{"compound": "In-Zn-O in the amorphous phase (In:Zn at. ratio 2:1)", "system": "Zn atom (bonded to 4 O; 3.23 Å from the defect) at interstitial H (charge -1; as a hydroxyl; nearest metals In at 2.4 Å, In at 2.7 Å, In at 2.7 Å, In at 2.8 Å and Zn at 2.8 Å)", "method": "DFT (r2SCAN)", "remark": "not checked against measurements; a learned potential made the glass; the structure isn't a minimum in HSE06; it may ionize in a larger cell; metals trap two of the electrons, and in HSE06 such forms are almost never as stable as charge +1; without the cell's charged background, about 0.2 eV higher per unit of positive charge; with the core hole its sign may differ", "initial-state contribution to the Zn 1s binding energy shift from the average over Zn atoms in the defect-free film [eV]": -0.12, "change in the atom's initial-state Zn 1s binding energy on introducing the defect [eV]": 0.03}
{"compound": "Ga-Zn-O in the amorphous phase (Ga:Zn at. ratio 1:1)", "system": "Zn atom (bonded to 4 O; 3.10 Å from the defect) at interstitial H (charge +1; as a hydroxyl; nearest metals Ga at 2.4 Å, Zn at 2.5 Å, Ga at 2.6 Å, Zn at 3.1 Å and Zn at 3.1 Å)", "method": "DFT (r2SCAN)", "remark": "not checked against measurements; a learned potential made the glass; includes a lasting rearrangement of the glass; without the cell's charged background, about 0.2 eV higher per unit of positive charge; with the core hole its sign may differ", "initial-state contribution to the Zn 1s binding energy shift from the average over Zn atoms in the defect-free film [eV]": 0.46, "change in the atom's initial-state Zn 1s binding energy on introducing the defect [eV]": 0.16}
{"compound": "Ga-Zn-O in the amorphous phase (Ga:Zn at. ratio 1:2)", "system": "Zn atom (bonded to 4 O; 3.97 Å from the defect) at an O vacancy (charge 0; the missing O was bonded to 1 Ga and 2 Zn; nearest metals Zn at 1.3 Å, Ga at 1.6 Å, Zn at 1.7 Å, Zn at 3.4 Å and Ga at 3.5 Å)", "method": "DFT (r2SCAN)", "remark": "not checked against measurements; a learned potential made the glass; with the core hole its sign may differ", "initial-state contribution to the Zn 1s binding energy shift from the average over Zn atoms in the defect-free film [eV]": -0.26, "change in the atom's initial-state Zn 1s binding energy on introducing the defect [eV]": -0.07}